With r2SCAN, we obtain for Ba2Zn2SbAsF2 (space group P4mm) a volume of 22.8 A^3/atom.
With HSE06, we obtain for Si1 Sn1 Te2 Zr2 (space group P4̄m2) a theoretical SOC-corrected band gap of 0.00 eV.
With r2SCAN, we obtain for Ga3 Pt1 Sc3 (space group C2/m) a colour parameter L* of 75, a CIELAB a* (+ red, − green) of 0.00, a CIELAB b* of 7 and a metric chroma C*ab of 7.
With HSE06, we obtain for Al1 H1 Na1 Sb1 (space group R3̄m) a theoretical minimum direct band gap of 2.73 eV, a theoretical SOC-corrected band gap of 1.94 eV and a theoretical lowest direct energy gap with spin–orbit effects of 2.53 eV.